First-principles data

| Formula | Symmetry | Case | Functional | Remark | Surface energy [J/m²] |
|---|---|---|---|---|---|
| thallium arsenic selenide(11-20) slab | R3m | film thickness 14.7 Å | DFT-PBEsol | - | 0.26 |
| RhV7(100) slab | I4/mmm | film thickness 4.2 Å | r²SCAN+SOC | doubtful: it includes the strain energy of another functional's geometry | 2.83 |
| Zn4Ag4Au(110) slab | I4/mmm | film thickness 6.2 Å | SevenNet-0 (machine-learned potential) | - | 0.84 |
| GST-124(10-11) slab | R-3m | film thickness 11.0 Å | DFT-r2SCAN | doubtful: it includes the strain energy of another functional's geometry | 0.21 |
| AgInS2 | Pmn21 | (100) surface, 4.1 Å film | DFT-r2SCAN | - | 0.29 |
| La2RuSi | R3m | (11-20) surface, 6.3 Å film | DFT-r2SCAN | - | 0.96 |
| LaBa2O3(001) slab | Immm | film thickness 11.5 Å | SevenNet-0 (machine-learned potential) | - | 0.06 |
| Ag5Cu3 | I4mm | (100) surface, 7.9 Å film | DFT-r2SCAN | - | 1.15 |
| tellurium(001) slab | Pm-3m | film thickness 9.7 Å | DFT (LDA) | - | 0.29 |
| NiYGe2(001) slab | Cmcm | film thickness 8.3 Å | DFT-r2SCAN | - | 1.08 |
| Al3Cu2CoZrHf2(110) slab | Amm2 | film thickness 7.5 Å | DFT-PBEsol | - | 2.45 |
| RhZrMg2(110) slab | P4mm | film thickness 6.9 Å | rMS-RPBEl | doubtful: it includes the strain energy of another functional's geometry | 1.19 |
| Pd4Fe(110) slab | I4/m | film thickness 12.9 Å | MACE-MPA-0 (machine-learned potential) | - | 1.73 |
| Rh3La2Ge(10-10) slab | P63/mmc | film thickness 9.7 Å | DFT-r2SCAN | - | 1.25 |
| Cu2Ag7(0001) slab | R-3 | film thickness 13.6 Å | DFT-r2SCAN | - | 0.89 |
| YPt5Al2 | I4/mmm | (100) surface, 10.2 Å film | DFT-PBEsol | - | 1.93 |
| ordered PbS0.75Se0.25(010) slab | P21/m | film thickness 8.4 Å | DFT-HSE06 | - | 0.22 |
| yttrium selenide fluoride(11-20) slab | P63/mmc | film thickness 5.9 Å | HISS | doubtful: it includes the strain energy of another functional's geometry | 0.83 |
| Tl3Sr(111) slab | Pm-3m | film thickness 11.3 Å | DFT-r2SCAN | - | 0.44 |
| ordered Hf0.6Ti0.4N(001) slab | I4/mmm | film thickness 11.0 Å | DFT-PBEsol | - | 1.36 |
| Ga2AgSc2(010) slab | C2/m | film thickness 8.5 Å | DFT-r2SCAN | - | 1.51 |
| ordered AlP0.6As0.4(010) slab | Cm | film thickness 5.9 Å | PET-OMat-S (machine-learned potential) | - | 0.84 |
| Mo8W(100) slab | I4/mmm | film thickness 9.4 Å | DFT-HSE06 | doubtful: it includes the strain energy of another functional's geometry | 3.68 |
| Sn4AuNi2(11-20) slab | R-3m | film thickness 10.5 Å | BEEF-vdW | doubtful: it includes the strain energy of another functional's geometry | 0.74 |